RPBE//rev-vdW-DF2 run on RhCl(PF3)2(ads) → RhCl(PF3)(ads) + PF3(ads) on Cl-covered Rh(111), initial Cl coverage 2.5 atoms nm⁻², 1.57 nm² of surface per periodic cell (remark: no saddle, as the path falls straight to the products) finished: E_max of the proposed path vs. gas-phase reactant = -1.35 eV
DFT (PBEsol) run on otherwise H-terminated Si(110), band of the bend of SiH bonded to three Si (4 modes per cell) at the reacting site before the step SiH2Cl2(g) → SiH2Cl* + Cl* (at two bonded surface atoms (bare Ge and bare Ge)), cell covering 1.3 square nanometres (remark: not checked against measurements; rough, from few k-points) finished: IIR per cell (in-plane, x + y) = 1200 km/mol
HSE06 hybrid DFT run on Al7GaN8 in Cm, P_N, ordered alloy, 2a site coordinated by 3 Al and 1 Ga at an average distance of 1.91 Å (remark: the host's gap may be too narrow) finished: transition level ε(0/+1) measured from the VBM = 0.87 eV, donor ionization energy (0/+1) = 4.36 eV
RPBE run on nickel in Fm-3m, substitutional Mg (Ni site) at the 1/2⟨110⟩ dislocation of edge character, Burgers vector b = 1/2⟨110⟩, ξ = ⟨112⟩, glide on (111), linear defect density of 1 per 8.7 Å (remark: the same calculation in r2SCAN missed its lab check) finished: defect–dislocation binding energy, positive for attraction = 0.43 eV
optB88-vdW on rev-vdW-DF2 geometries run on β-Si3N4(0001) with 6.0 OH and 6.0 NH per nm², ordered monolayer of the aminosilane C14H16F17NSi (O-H* + R-SiMe2(NMe2) → O-SiMe2R* + HNMe2, R = 1H,1H,2H,2H-perfluorodecyl), 2 molecules per nm², 1 per cell (remark: not checked against measurements) finished: SAM formation energy per molecule vs the unfunctionalized surface and gas-phase precursor (negative if exothermic) = -1.91 eV
HSE06 on r2SCAN geometries run on low-density amorphous structure of InGaZnO4 at 5.24 grams per cubic centimetre, Ga atom (bonded to 4 O; 2.47 Å from the defect) at interstitial H (charge +1; as a hydroxyl; nearest metals Ga at 2.5 Å, Ga at 2.6 Å, Zn at 2.6 Å, In at 2.7 Å and Ga at 2.9 Å) (remark: such values missed their lab check; a learned potential made the glass) finished: gallium-71 quadrupolar coupling C_Q = 13.0 MHz
ωB97X-D3(BJ) run on gaseous NiCl2(cod)⁻, doublet, anion of: dichloro(1,5-cyclooctadiene)nickel finished: ZPE = 5.042 eV
PBEsol on HSE06 geometries run on wurtzite aluminum nitride, (B_Al + V_Al) complex, charge -2, spin 1/2, about C1 symmetry, nucleus: N with 4 Al at 1.88 to 1.90 Å, 2.91 Å from the atom with the most spin finished: a_iso(¹⁴N) = 2.00 MHz, ¹⁴N dipolar HFCC A_dip (A∥ = A_iso + 2A_dip) = 1.50 MHz, ¹⁴N nuclear quadrupole coupling constant = -0.05 MHz, Voronoi spin population of the atom = 0.026 electrons
RPBE//r2SCAN+rVV10 run on clean (110)-oriented GaP surface, reaction Mg(C5H5)2(g) → MgC5H5* + C5H5* (dissociative adsorption; MgC5H5 goes to the Ga atom and C5H5 to the P atom) at two top atoms that surface each other across a trough (bare Ga and bare P), cell cross-section 1.25 nm² parallel to the surface (remark: not checked against measurements) finished: adsorption energy before reaction (negative if bound) = 0.28 eV, reaction energy relative to the separated reactants = 1.60 eV
harmonic transition-state theory on optB88-vdW//rev-vdW-DF2 run on dissociation of adsorbed Ni(CH2CHCH2) into adsorbed Ni(CH2CHCH) and H on Al(CH3)-precovered Al/Ni-terminated NiAl(110) (6.4 Al(CH3)/nm²), 0.94 nm² of surface per periodic cell (remark: the same calculation in rev-vdW-DF2 missed its lab check on clean surfaces' barriers; the layer rearranges into a higher form than its reference, and a lower one may exist) finished: log10 of the forward rate constant in s⁻¹ at 200 °C = 1.0, log10 of the forward rate constant in s⁻¹ at 300 °C = 3.1, log10 of the forward rate constant in s⁻¹ at 400 °C = 4.5
r2SCAN+rVV10 run on cation-deficient wurtzite Al0.75Sc0.25N with 4.17% of cation sites vacant to compensate Si on 12.5% of cation sites, cell and ions relaxed to zero stress, single Al28Sc12Si6N48 SQS cell finished: average Born effective charge of N perpendicular to the c axis = -2.70 e, Z*33(N), mean, with axis 3 along c = -2.84 e
r2SCAN+rVV10 run on a 2-atom Mo cluster on bare α-Al2O3(0001), lowest flat-lying form (remark: the flat form isn't level) finished: shortest Mo-Mo distance in the cluster = 2.06 Å, shortest bond length to surface O = 2.18 Å, cluster net charge from Bader analysis = 0.25 e, net Hirshfeld spin moment of the cluster = 0.4 Bohr magnetons, adhesion energy relative to the free cluster frozen in its supported geometry (positive = bound) = 2.62 eV
HSE06 hybrid DFT run on cuprite copper(I) oxide, (Cl_O + H_i) complex, most stable configuration of each charge state (remark: not checked against measurements) finished: algebraically smallest eigenvalue of Pij, the elastic dipole tensor, in the 0 charge state (positive if the crystal expands) = 4.7 eV, second-largest principal component of the elastic dipole tensor for charge state 0 (positive if the defect expands the lattice) = 7.5 eV, largest eigenvalue of the defect force-dipole tensor at charge 0 (positive when the defect expands the lattice) = 11.0 eV
r2SCAN+rVV10 run on amorphous TiO2 with 4.1×10¹⁴ OH/cm², reaction O-H* + MoCl5 → O-MoCl4* + HCl at a full inhibitor layer of acetic acid (bound by AcOH + OH* → C2H3O2* + H2O; 4.1 per nm²), less one molecule per cell,, cell footprint 1.46 nm² (remark: not checked against measurements; one patch of a glass that a learned potential made) finished: overall reaction energy, separated reactants to separated products = -0.97 eV
TASK on r2SCAN+rVV10 geometries run on wurtzite AlN(0001) film sandwiched between two Pt(111) electrodes under short-circuit boundary conditions, tFE = 6 cation layers, Pt (FCC) strained to match the FE, single domain, abrupt metal/FE interfaces (remark: the same calculation in HSE06 missed its lab check; the film is so thin that its interfaces distort its middle; an electrode reconstructed) finished: φBn at the interface where P points from the electrode into the film = 4.40 eV, electron Schottky barrier height with polarization pointing toward the interface = 4.43 eV, p-type Schottky barrier with polarisation pointing away from the interface = 1.61 eV, hole Schottky barrier height with polarization pointing toward the interface = 1.57 eV
r2SCAN+rVV10 on rescaled rev-vdW-DF2 geometries run on one Ge atom filling a single Ir vacancy 4.4 Å beneath the Al/Ir-terminated (110) facet of IrAl (remark: the same calculation in rev-vdW-DF2 missed its lab check on pure metals) finished: substitution energy of Ge for Ir relative to bulk Ge and bulk Ir = 3.65 eV
transition-state theory with Eckart tunneling on PW6B95-D3(BJ)//ωB97X-D3(BJ) run on homogeneous gas reaction in which Rh(CH2CHCH2)3 and Al(CH3)2Cl swap ligands to yield Rh(CH2CHCH2)2Cl and Al(CH2CHCH2)(CH3)2 (remark: not checked against measurements; in ωB97M-V at 300 °C it's limited by the products' separation, so only an upper bound) finished: log10 of the high-pressure-limit rate constant (cm³ molecule⁻¹ s⁻¹) at 100 °C = -23.4, log10 of the high-pressure-limit rate constant (cm³ molecule⁻¹ s⁻¹) at 200 °C = -20.2, log10 of the high-pressure-limit rate constant (cm³ molecule⁻¹ s⁻¹) at 300 °C = -18.2, log10 of the high-pressure-limit rate constant (cm³ molecule⁻¹ s⁻¹) at 400 °C = -17.3
LAK on r2SCAN geometries run on amorphous In-Ga-Zn oxide (In:Ga:Zn = 10:1:1), O atom (bonded to 3 In and 1 Ga; 3.91 Å from the defect) at interstitial H (charge -1; as H on metal; nearest metals In at 1.8 Å, In at 2.1 Å, In at 2.9 Å, In at 2.9 Å and In at 3.2 Å) (remark: such values missed their lab check; a learned potential made the glass; usually not the lowest form at this charge) finished: NQCC C_Q for ¹⁷O = -2.69 MHz
PBE0-D3(BJ)/SMD//B3LYP-D4 run on wet-etch step in which aqueous F⁻ breaks the Sn-O bond of the SnO2 cluster model Sn(OH)3-OSn(OH)3, no further explicit waters, etchant at 1 mol/L, a path on which the metal first binds the new group (remark: this method missed its lab check; includes the metal's uptake of water; the metal may hold too few waters; with so few waters the separated reactants lie too high, so the etchant seems too reactive; forms with a further bridge, which can be much lower, were left out) finished: complexation free energy at 25 °C (reactant complex minus separated reactants) = -53.1 kJ mol⁻¹, free energy at 25 °C of the intermediate with the bond unbroken and a new non-aqua ligand on the metal centre, relative to the isolated reactants = -111.3 kJ mol⁻¹, relative free energy of TS2 at 25 °C (Sn-O cleavage, separated reactants taken as zero) = -10.1 kJ mol⁻¹, product-complex free energy at 25 °C, referenced to the free reactants = -19.7 kJ mol⁻¹
HSE06 on r2SCAN geometries run on amorphous In-Ga-Zn oxide (In:Ga:Zn = 4:1:1), O atom (bonded to 2 In and 1 Ga; 3.76 Å from the defect) at interstitial H (charge +1; as a hydroxyl; nearest metals Ga at 2.5 Å, In at 2.5 Å, In at 2.5 Å, Zn at 2.7 Å and In at 3.3 Å) (remark: such values missed their lab check; a learned potential made the glass) finished: NQCC C_Q for ¹⁷O = 4.86 MHz
transition-state theory on HSE06-D3(BJ)//r2SCAN+rVV10 run on amorphous SiO2 with 4.1×10¹⁴ OH/cm², reaction O-[C4H12NSi]* + Ru(acac)3 → O-Ru(acac)2* + [C4H12NSi]acac (Ru(acac)3 = tris(acetylacetonato)ruthenium) at a full inhibitor layer of bis(dimethylamino)dimethylsilane (bound by SiMe2(NMe2)2 + H* → SiC4H12N* + C2H7N; 2.1 per nm²), supercell area 1.45 nm², p_gas = 10 Pa (remark: not checked against measurements; a higher saddle may lie on the way; crowded by its periodic images; one patch of a glass that a learned potential made; the slab has a lower form; with estimated vibrations) finished: log10(net TOF / s⁻¹) at 150 °C, without competing reactions = -41.1, log10(net TOF / s⁻¹) at 250 °C, without competing reactions = -34.2, log10(net TOF / s⁻¹) at 350 °C, without competing reactions = -29.5
r2SCAN meta-GGA run on In-Zn-O in the amorphous phase (In:Zn at. ratio 1:1), O atom (bonded to 2 In and 2 Zn; 2.67 Å from the defect) at an O vacancy holding two H (charge 0; as two H on metals; the missing O was bonded to 2 In and 1 Zn; nearest metals Zn at 1.9 Å, In at 2.0 Å, In at 2.1 Å, In at 3.1 Å and In at 3.4 Å) (remark: not checked against measurements; a learned potential made the glass; includes a lasting rearrangement of the glass; with the core hole its sign may differ) finished: initial-state ΔBE(O 1s) vs. the O mean in the defect-free film = 0.15 eV, initial-state contribution to the O 1s binding energy shift, referenced to the same atom with no defect present = -0.02 eV
transition-state theory with Eckart tunneling on PBE0-D3(BJ)//ωB97X-D3(BJ) run on gas-phase oxidative addition MoCp2 + CH4 → MoH(CH3)Cp2 (remark: the same calculation in ωB97M-V missed its lab check on rates; needs a change of spin, so may be far slower; may be far slower at low pressure) finished: log10 k (k in cm³ molecule⁻¹ s⁻¹, 100 °C, singlet path, high-pressure limit) = -22.3, log10 k (k in cm³ molecule⁻¹ s⁻¹, 200 °C, singlet path, high-pressure limit) = -20.6, log10 k (k in cm³ molecule⁻¹ s⁻¹, 300 °C, singlet path, high-pressure limit) = -19.4, log10 k (k in cm³ molecule⁻¹ s⁻¹, 400 °C, singlet path, high-pressure limit) = -18.5
optB88-vdW//rev-vdW-DF2 run on Al(CH3)2* → Al(CH3)* + CH3* on Ru(10-15) (remark: the same calculation in rev-vdW-DF2 missed its lab check) finished: barrier height from the adsorbed reactant to the transition state = 0.02 eV
B3LYP-D4/C-PCM run on the intermediate in the aqueous cleavage of the Si-C bond of SiF3-CH3 (a cluster model of a low-k organosilicate) by HF2⁻, 1 further explicit water, etchant at 1 mol/L, associative path; at this point: adduct finished: Si-C bond distance (bond to the leaving group) = 1.861 Å
HISS run on an O vacancy near the interface of amorphous Al2O3 on bixbyite In2O3(001), 1.9 Å into the amorphous Al2O3 from interface 2, at a site bonded to 3 Al (remark: one site in one model; shallow levels aren't counted; a lower structure may be missing) finished: stable defect charge q over the entire band gap of bixbyite-type In2O3 = 2 e
PBEsol (partly with r2SCAN force constants) + T-matrix and Boltzmann transport run on diamond-cubic germanium in Fd-3m, Mg_Ge, -2 charge state, 1 × 10²⁰ defects per cm³, excluding phonon scattering by free carriers (remark: the same calculation in r2SCAN missed its lab check on dopants that give free carriers; the host's gap nearly or wholly closes in this functional; sensitive to a small gap between the defect's levels) finished: mean defect-induced phonon scattering rate at 0.5 THz = 0.17 ns⁻¹, mean defect-induced phonon scattering rate at 1 THz = 4.2 ns⁻¹, mean defect-induced phonon scattering rate at 1.5 THz = 110 ns⁻¹, mean defect-induced phonon scattering rate at 2 THz = 110 ns⁻¹, mean defect-induced phonon scattering rate at 3 THz = 58 ns⁻¹, mean defect-induced phonon scattering rate at 4 THz = 6.5 ns⁻¹
LAK on r2SCAN+rVV10 geometries run on W-site-doped 2H-WSe2 (P63/mmc) with an atomic ratio Ta/(W + Ta) of 2% (3.2×10²⁰ cm⁻³), bulk layered structure, periodically repeated neutral impurities, r2SCAN+rVV10 lattice of the pure host, spin-orbit coupling not included (remark: the same calculation in HSE06 missed its lab check) finished: calculated dopant-induced band-gap change ΔEg between host-derived band edges = -0.028 eV
transition-state theory on r2SCAN-D4//PBE0-D3(BJ) run on gas-phase reaction Cd(NEtMe)2 → CdH(NEtMe) + MeN=CHMe (remark: not checked against measurements) finished: log10 of the high-pressure-limit unimolecular rate constant k∞ in s⁻¹ at 200 °C = -4.6, log10 of the high-pressure-limit unimolecular rate constant k∞ in s⁻¹ at 300 °C = -1.5, log10 of the high-pressure-limit unimolecular rate constant k∞ in s⁻¹ at 400 °C = 0.7
B3LYP-D4/C-PCM with no outer waters run on aqueous [MoO2F2(OH)2]³⁻, distorted octahedral, doublet finished: minimum bond length r_min(Mo–F) = 2.078 Å, length of the longest molybdenum–fluorine bond = 2.167 Å, shortest bond length from Mo to oxo = 1.768 Å, longest bond length from Mo to oxo = 1.796 Å, minimum molybdenum–oxygen bond length to an OH ligand = 2.058 Å, length of the longest molybdenum–hydroxide bond = 2.163 Å
transition-state theory on HSE06-D3(BJ)//r2SCAN+rVV10 with a CCSD(T) cluster correction run on otherwise H-terminated Si(110), reaction Si2H6(g) → Si2H5* + H* (dissociative adsorption) at two bonded surface atoms (bare Ge and bare Ge), cell cross-section 1.25 nm² parallel to the surface (remark: r2SCAN+rVV10 missed its lab check on barriers) finished: log k (base 10, s⁻¹) referenced to the adsorbed state, T = 800 °C = 8.7, log k (base 10, s⁻¹) referenced to the adsorbed state, T = 1000 °C = 9.2
r2SCAN meta-GGA run on an extra Sr atom in fluorosilicate glass (SiOF) with 7% F, charge +2, mean over cells' lowest sites (remark: the glass is a bond-switching model) finished: Bader charge on the Sr atom = 1.78 e, total magnetisation = 0 Bohr magnetons